Calculated properties

* La in place of Hf paired with a vacancy of O at the 180° domain wall on (010) in polar orthorhombic (Pca21) HfO2, with the tetragonal pattern reversed and the polar layers in register, which is locally Pbca, charge +1, defect at (0, 0, 0) and (0.25, -0.25, -0.25) of the non-polar parent's cell, 3-fold O site, one defect per 53 Å² of wall, wall moving with oxygen crossing the cation plane: HSE06 on r2SCAN+rVV10 geometries (remark: not checked against measurements) DW migration barrier, defect-free, same wall area 0.930 eV
* a vacancy of O at the 180° domain wall on (110) in polar orthorhombic (Pca21) Hf0.5Zr0.5O2, with the tetragonal pattern reversed and the polar layers in register, cations ordered in planes that alternate along c, charge +2, defect at (0.25, 0.25, 0.25) of the non-polar parent's cell, 4-fold O site, one defect per 74 Å² of wall, wall moving with oxygen crossing the cation plane: r2SCAN+rVV10 (remark: not checked against measurements; depends on the cell's width) DW migration barrier, defect-free, same wall area 0.245 eV
* Bi_Ba at the 180° (100) domain wall in tetragonal BaTiO3, biaxially clamped to SrTiO3 along a and b, defect charge state +1, located at (0, 0, 0) of the paraelectric parent cell, periodic wall area 65 Å² per defect, wall moved without bending: r2SCAN on r2SCAN+rVV10 geometries (remark: not checked against measurements) DW migration barrier, defect-free, same wall area 0.312 eV
* paired Al_Hf and V_O at the 180° DW on (010) in o-Hf0.5Zr0.5O2 (Pca2_1), cations ordered in alternating (001) layers, Pbca-type wall reversing the tetragonal pattern but keeping polar-layer registry, q = +1 complex involving a 3-coordinate O site, at (0, 0, 0) and (0.25, -0.25, -0.25) in the paraelectric parent cell, one per 53 Å² of wall, switching path with O going through the cation plane: r2SCAN+rVV10 (remark: not checked against measurements) DW migration barrier, defect-free, same wall area 0.743 eV
* paired Y_Zr and V_O at the 180° DW on (010) in o-ZrO2 (Pca2_1), Pbca-like DW, reversed tetragonal mode, in-register polar layers, q = +1, pair at nonpolar parent positions (0, 0, 0) and (-0.25, -0.25, -0.25), O site (CN = 3), ADW = 54 Å² per pair, DW motion via the through-cation-plane O path: PBEsol on r2SCAN+rVV10 geometries (remark: not checked against measurements) DW migration barrier, defect-free, same wall area 0.650 eV
* paired Al_Hf and V_O at the 180° DW on (010) in o-HfO2 (Pca2_1), Pbca-like DW, reversed tetragonal mode, in-register polar layers, q = +1, pair at nonpolar parent positions (0, 0, 0) and (0.25, -0.25, 0.25), O site (CN = 3), ADW = 53 Å² per pair, DW motion via the through-cation-plane O path: PBEsol on r2SCAN+rVV10 geometries (remark: not checked against measurements) DW migration barrier, defect-free, same wall area 0.806 eV
* F in place of O at the 180° domain wall on (100) in polar orthorhombic (Pca21) Hf0.5Zr0.5O2, with the tetragonal pattern reversed and the polar layers in register, cations ordered in planes that alternate along c, charge +1, defect at (0.25, 0.75, 0.25) of the non-polar parent's cell, 3-fold O site, one defect per 51 Å² of wall, wall moving with oxygen crossing the cation plane: HSE06 on r2SCAN+rVV10 geometries (remark: not checked against measurements) DW migration barrier, defect-free, same wall area 0.106 eV
* lead vacancy located in the (100) 180° domain wall of tetragonal PbTiO3, biaxially clamped to SrTiO3 along a and b, defect charge state -2, located at (0, 0, 0) of the paraelectric parent cell, periodic wall area 65 Å² per defect, wall moved without bending: r2SCAN+rVV10 (remark: not checked against measurements) DW migration barrier, defect-free, same wall area 0.317 eV
* paired Gd_Hf and V_O at the 180° DW on (010) in o-HfO2 (Pca2_1), Pbca-like DW, reversed tetragonal mode, in-register polar layers, q = +1, pair at nonpolar parent positions (0, 0, 0) and (0.25, -0.25, 0.25), O site (CN = 3), ADW = 53 Å² per pair, DW motion via the through-cation-plane O path: HSE06 on r2SCAN+rVV10 geometries (remark: not checked against measurements) DW migration barrier, defect-free, same wall area 0.930 eV
* W in place of Nb at the 180° domain wall on (11-20) in R3c LiNbO3, the Y wall, charge +1, defect at (0.5, 0.5, 0.5) of the non-polar parent's rhombohedral cell, one defect per 82 Å² of wall: PBEsol on r2SCAN+rVV10 geometries (remark: not checked against measurements) DW migration barrier, defect-free, same wall area 0.172 eV
* Ca_Ba at the 180° (100) domain wall in tetragonal BaTiO3, biaxially clamped to SrTiO3 along a and b, defect charge state 0, located at (0, 0, 0) of the paraelectric parent cell, periodic wall area 65 Å² per defect, wall moved without bending: r2SCAN on r2SCAN+rVV10 geometries (remark: not checked against measurements) DW migration barrier, defect-free, same wall area 0.312 eV
* Ta_Ga substitutional defect at the 180° DW on (10-10) in wz-GaN, zigzag inversion domain wall IDB*, defect charge +2, one defect in every 99 Å² of wall plane, wall held planar throughout its motion: HSE06 on r2SCAN+rVV10 geometries (remark: not checked against measurements) DW migration barrier, defect-free, same wall area 3.425 eV